Simulation summary

| Formula | Case | Method | Remark | ΔrS(298 K, 1 bar) [J/(mol K)] | Zero-point energy correction to the reaction enthalpy [kJ/mol] |
|---|---|---|---|---|---|
| gas-phase ligand exchange Pt(acac)2 + AlH(CH3)2 → PtH(acac) + Al(acac)(CH3)2 | acac: acetylacetonate | ωB97X-D3(BJ) | - | 42.8 | -0.4 |
| vapor-phase conversion of BCl3 and SiH3 into BCl2 and SiH3Cl by an abstraction mechanism | - | ωB97X-D3(BJ) | - | 14.5 | 4.9 |
| gas-phase reaction HN(CH3)2 + Si(OH)3(Si(OH)3) → SiH(OH)3 + Si(OH)3(N(CH3)2) | second reactant: a molecular model of an oxygen vacancy, which is an Si-Si bond; surface modeled: silica | ωB97X-D3(BJ) | - | 14.1 | -5.7 |
| gas-phase oxidative addition CoCp(CO) + SiH2Cl2 → CoH(SiHCl2)Cp(CO) | - | ωB97X-D3(BJ) | - | -195.0 | 9.4 |
| the gas-phase oxidative addition Pt(acac)2 + H2 → PtH2(acac)2 | acac: acetylacetonate | ωB97X-D3(BJ) | - | -99.6 | 21.0 |
| the gas-phase ligand exchange MoF5 + AlH3 → MoHF4 + AlH2F | - | ωB97X-D3(BJ) | - | 10.4 | 6.1 |
| gas-phase reaction HfCpCl3 + HOSiH2OSiH2OH → Hf(OSiH2OSiH2OH)Cl3 + CpH | second reactant: a molecular model of a pair of neighbouring silanols; surface modeled: silica | ωB97X-D3(BJ) | the new group bends back onto the metal, which a surface may not allow | -20.6 | -1.8 |
| oxidative addition Ru(CH2CHCHCH2)(CO)2(g) + HI(g) → RuH(CH2CHCHCH2)I(CO)2(g) | - | ωB97X-D3(BJ) | a species has a lower, rearranged form; the path may end in a higher isomer of the product | -158.3 | 12.7 |
| formation of Ti(SiF2I)I3 from TiI4 and SiF2 via gas-phase insertion | - | ωB97X-D3(BJ) | the bond is only partly broken in the product | -150.6 | 6.3 |
| the gas-phase ligand exchange RhCl3 + Al(CH3)3 → Rh(CH3)Cl2 + Al(CH3)2Cl | - | ωB97X-D3(BJ) | a ground state's spin is unsure | 16.2 | 4.0 |
| ligand-exchange pathway from Rh(CH2CHCH2)3 + Al(CH3)3 to Rh(CH2CHCH2)2(CH3) + Al(CH2CHCH2)(CH3)2 in the gas phase | - | ωB97X-D3(BJ) | - | 18.0 | -0.6 |
| gas-phase protolysis RhCp(CO)2 + HI → RhI(CO)2 + CpH | - | ωB97X-D3(BJ) | - | 32.2 | 9.2 |
| gas-phase oxidative addition RhCp(CO) + CH3CH2I → Rh(C2H5)CpI(CO) | - | ωB97X-D3(BJ) | - | -186.6 | 8.9 |
| gas-phase oxidative addition RhCp(CO) + SiH2Cl2 → RhH(SiHCl2)Cp(CO) | - | ωB97X-D3(BJ) | - | -183.1 | 8.7 |
| the gas-phase ligand exchange NbCl5 + BH3 → NbHCl4 + BH2Cl | - | ωB97X-D3(BJ) | - | 28.2 | 3.7 |
| gas-phase reaction Mo(MeCp)(CO)2(NO) + C6H5OH → Mo(OC6H5)(CO)2(NO) + MeCpH | second reactant: a molecular model of a phenolic hydroxyl; surface modeled: an oxidised carbon mask, or a resist; MeCpH: 1-methylcyclopentadiene | ωB97X-D3(BJ) | the new group bends back onto the metal, which a surface may not allow | 10.1 | -5.6 |